Simulation summary

[PBE] rhombohedral Sn2GeSi (space group R3m): DOS near EF (about ±0.4 eV) = 0.199 states/eV per atom
[LDA] monoclinic ZrHfLaNaO6 (space group Cm) (remark: doubtful: it includes the strain energy of another functional's geometry): mixing energy relative to NaLaZr2O6 and NaLaHf2O6 in the Imm2 structure = 0.250 meV per atom
[PBEsol] alpha-lithium gallate(11-20) surface (space group R-3m), thickness t = 4.4 Å: calculated band-gap energy = 2.04 eV; vs measured: bulk LiGaO2 (orthorhombic, Pna21): band gap 5.6 eV
[r2SCAN+rVV10] bcc tantalum: DOS near EF (about ±0.4 eV) = 1.182 states/eV per atom
[PBEsol] trigonal Li2ZrN2 (lithium zirconium nitride) (space group P-3m1), neutral missing zirconium atom (V_Zr), 45 atoms per supercell (remark: doubtful: the moment doesn't fit the electron count, so bands are partly filled on this k-mesh): total magnetization of the cell = 2.132 Bohr magnetons, maximum site-projected spin moment = 0.322 Bohr magnetons
[PBEsol] monoclinic Te8S(100) surface (space group C2), thickness t = 3.7 Å: electron affinity χ = 3.96 eV
[PET-OMat-S (machine-learned potential)] rhombohedral Sb3As (space group R3m): average volume per atom = 29.5 A^3/atom
[PBEsol] TaNbC2 (space group P4/mmm), (110) surface, 8.9 Å film: average nearest-neighbour interatomic distance = 2.128 Å, height difference between the highest and lowest nuclei in the film = 6.758 Å, minimum interatomic distance = 2.041 Å